Simulation summary

compound & space group & case & method & remark & result \\
\hline
Co5Ge3 & Cmmm & biaxial ε∥ = -1.2%, (010) plane & GGA-PBEsol & - & longest center-to-vertex distance in the Co coordination polyhedron 2.749 Å; strain along the (010) plane normal 1.168 % \\
Co2NiCu & P21/m & -3% uniaxial deformation along [100] & GGA-PBEsol & - & longest center-to-vertex distance in the Co coordination polyhedron 2.502 Å; average lateral strain 1.011 % \\
Fe3Co3PdNi5 & Pmm2 & under 4 GPa pressure & GGA-PBEsol & - & longest center-to-vertex distance in the Co coordination polyhedron 2.557 Å; volumetric strain -1.681 % \\
FeCo3Ni4 & Immm & biaxial ε∥ = +1.6%, (100) plane & r²SCAN & - & longest center-to-vertex distance in the Co coordination polyhedron 2.554 Å; strain along the (100) plane normal -2.105 % \\
Mn2Fe4CoNi5 & Pmm2 & -1% uniaxial deformation along [010] & GGA-PBEsol & - & longest center-to-vertex distance in the Co coordination polyhedron 2.491 Å; average lateral strain 0.348 % \\
Co2Se3 & P21/m & +0.5% uniaxial deformation along [001] & r²SCAN & - & longest center-to-vertex distance in the Co coordination polyhedron 2.797 Å \\
MnCoB2 & Pmc21 & under 4 GPa pressure & GGA-PBEsol & - & longest center-to-vertex distance in the Co coordination polyhedron 2.128 Å; volumetric strain -1.280 % \\
CoPtNi2Si4 & Pm & +1% uniaxial deformation along [100] & r²SCAN & - & longest center-to-vertex distance in the Co coordination polyhedron 2.770 Å; average lateral strain -0.373 % \\
MoCoNi2Si5 & Imm2 & -2% biaxial strain in the (100) plane & r²SCAN & - & longest center-to-vertex distance in the Co coordination polyhedron 2.381 Å; strain along the (100) plane normal 1.607 % \\
Co2NiCu3Sn2 & Pm & -0.5% uniaxial deformation along [001] & GGA-PBEsol & - & longest center-to-vertex distance in the Co coordination polyhedron 2.836 Å; average lateral strain 0.169 % \\
FeCo10Ni & Pmm2 & under 15 GPa pressure & GGA-PBEsol & - & longest center-to-vertex distance in the Co coordination polyhedron 2.425 Å; volumetric strain -5.491 % \\
Co3Ag4Cu & P2/m & biaxial ε∥ = +1.5%, (001) plane & GGA-PBEsol & - & longest center-to-vertex distance in the Co coordination polyhedron 2.862 Å; strain along the (001) plane normal -1.208 % \\
MnCoNi6 & Pmm2 & - & GGA-PBEsol & - & longest center-to-vertex distance in the Co coordination polyhedron 2.467 Å \\
FeCo3Pd3 & Imm2 & - & GGA-PBEsol & - & longest center-to-vertex distance in the Co coordination polyhedron 2.874 Å \\
Ru4Rh3Co & Pm & biaxial ε∥ = -0.8%, (001) plane & GGA-PBEsol & - & longest center-to-vertex distance in the Co coordination polyhedron 2.677 Å; strain along the (001) plane normal 0.492 % \\
CoIrGe2 & P21 & +0.8% uniaxial strain along [001] & r²SCAN & - & longest center-to-vertex distance in the Co coordination polyhedron 3.003 Å; average lateral strain -0.367 % \\
Nb2Co3Al3 & P4mm & +2.25% uniaxial deformation along [110] & r²SCAN & doubtful & longest center-to-vertex distance in the Co coordination polyhedron 2.759 Å \\
TaMoIr2Co4 & Cmmm & - & GGA-PBEsol & - & longest center-to-vertex distance in the Co coordination polyhedron 2.635 Å \\
Nb2WCo4Ag & Pmmm & +3% uniaxial strain along [100] & r²SCAN & - & longest center-to-vertex distance in the Co coordination polyhedron 2.743 Å; average lateral strain -1.098 % \\
VIrRhCo & Pmmm & under 8 GPa pressure & r²SCAN & - & longest center-to-vertex distance in the Co coordination polyhedron 2.628 Å; volumetric strain -2.510 % \\
Co3Au3Sn2 & Pm & +2% uniaxial deformation along [010] & GGA-PBEsol & - & longest center-to-vertex distance in the Co coordination polyhedron 3.369 Å; average lateral strain -0.935 % \\
Y2CoMnCSi2 & Cm & -2% uniaxial deformation along [001] & r²SCAN & - & longest center-to-vertex distance in the Co coordination polyhedron 1.826 Å; average lateral strain 0.508 % \\
LuCoGaO4 & Cm & under 3 GPa pressure & r²SCAN & - & longest center-to-vertex distance in the Co coordination polyhedron 2.305 Å; volumetric strain -1.651 % \\
SiCoGe & Pnma & -1% uniaxial deformation along [010] & r²SCAN & - & longest center-to-vertex distance in the Co coordination polyhedron 2.545 Å; average lateral strain 0.334 % \\
Zr2CoSi2 & C2/m & +1.5% uniaxial deformation along [001] & r²SCAN & - & longest center-to-vertex distance in the Co coordination polyhedron 2.408 Å; average lateral strain -0.351 % \\
NbCo6Ti5 & Cmmm & under 4 GPa pressure & r²SCAN & - & longest center-to-vertex distance in the Co coordination polyhedron 3.076 Å; volumetric strain -2.274 % \\
W2CoIr & Pmma & biaxial ε∥ = -2.25%, (010) plane & r²SCAN & - & longest center-to-vertex distance in the Co coordination polyhedron 2.737 Å; strain along the (010) plane normal 1.717 % \\
Co5Ni & Cmmm & - & r²SCAN & - & longest center-to-vertex distance in the Co coordination polyhedron 2.483 Å \\
Ti7CoCu8 & Pmm2 & +3% uniaxial deformation along [001] & r²SCAN & - & longest center-to-vertex distance in the Co coordination polyhedron 3.134 Å; average lateral strain -1.140 % \\
Ta3VCo2 & Fmm2 & +0.5% uniaxial deformation along [001] & r²SCAN & - & longest center-to-vertex distance in the Co coordination polyhedron 2.577 Å; average lateral strain -0.197 % \\
HfCoGe & Pnma & +2.4% biaxial strain in the (001) plane & r²SCAN & - & longest center-to-vertex distance in the Co coordination polyhedron 2.455 Å; strain along the (001) plane normal -2.097 % \\
CoNiAgSb4 & C2/m & biaxial ε∥ = +1%, (010) plane & r²SCAN & - & longest center-to-vertex distance in the Co coordination polyhedron 2.851 Å \\